First-principles data

- AuSnBi [P3m1]: LDA V/N 25.4 Å³ per atom
- Co6CuRuAl4 [I4mm]: PET-OMat-S (machine-learned potential) V/N 12.0 Å³ per atom
- Na2MgSnSe4 [I-4], at 2 GPa: r²SCAN+D3(BJ)-ATM V/N 26.0 Å³ per atom
- Sc5Co4Ni [P4/mmm], +0.8% uniaxial strain along [100]: PBEsol V/N 14.7 Å³ per atom
- TiSi4C5 [I-4], +1.2% biaxial strain in the (001) plane: r²SCAN V/N 11.0 Å³ per atom
- BeRuTi2 [P4/mmm]: PET-OMAD-S (machine-learned potential) V/N 13.5 Å³ per atom
- SrNiRuSi2 [F222]: r²SCAN V/N 17.5 Å³ per atom
- Cs2Pd2PtSe4 [Fmmm], under biaxial strain of +0.75% in the (010) plane: r²SCAN V/N 29.9 Å³ per atom